First-principles data

With GGA-PBEsol, we obtain for tetragonal YPd3Ga4 intermetallic (P4/mmm) a calculated bandgap of 0.00 eV. Calculations on hexagonal LuTiAl6 intermetallic (P-6m2) with HSE yield a calculated bandgap of 0.00 eV. With TASK, we obtain for tetragonal cobalt nickel gallium germanide CoNi3Ga4Ge4 (I-42m) ([110] axis strained by -3.6%, remaining dimensions unchanged) a calculated bandgap of 0.00 eV. Calculations on CsHI2 (C2/c) with HSE yield a calculated bandgap of 4.90 eV. Calculations on Ag2CuAl9 (P-3m1) with HSE12s yield a calculated bandgap of 0.00 eV. With PBEsol+SOC, we obtain for rhombohedral AlNi intermetallic (R-3m) a calculated bandgap of 0.00 eV. Experimentally, AlNi (CsCl structure, Pm-3m) has a band gap of 0 eV (metallic, no gap). Calculations on half-Heusler HfPtPb with r²SCAN yield a calculated bandgap of 0.88 eV. Calculations on orthorhombic ZrCl3Br (Pmn21) (lattice parameters set to SnCl3Br values) with HSE06+D3(BJ) yield a calculated bandgap of 5.13 eV.